Simulation summary

DFT-PBEsol predicts that CsIrF6 (space group R-3m) (+1.5% uniaxial strain along [0001]) (remark: doubtful: the average over energy may be far from the value at the Fermi level itself, and can even change the other way) has a DOS near EF (about ±0.2 eV) of 0.970 states/eV per atom.

r²SCAN+rVV10 gives SnMo3S2Se6 (space group P3m1) a reflectivity at 589 nm of 40.39 %, an optical constant n at 589 nm of 4.256, an imaginary refractive index (589 nm) of 0.965, an optical constant n at 193 nm of 1.588 and an imaginary refractive index (193 nm) of 2.290.

DFT-HSE06 predicts that chalcopyrite-type CuN2P (-1.6% axial strain in the [001] direction) has a threshold energy for strong absorption (10 per micrometer) of 4.847 eV, a reflectivity at 589 nm of 14.65 %, an optical constant n at 589 nm of 2.240, an imaginary refractive index (589 nm) of 0.000, an optical constant n at 193 nm of 2.586 and an imaginary refractive index (193 nm) of 0.760.

PET-OMat-S (machine-learned potential) predicts that AlNb2Pt4Ti (space group R-3m, no. 166) (keeping the TiNb2Ru4Al lattice) has an elastic stiffness c11 of 378.2 GPa, an elastic stiffness c12 of 282.7 GPa, an elastic stiffness c13 of 169.6 GPa, an elastic stiffness c33 of 463.7 GPa and an elastic stiffness c44 of 34.43 GPa.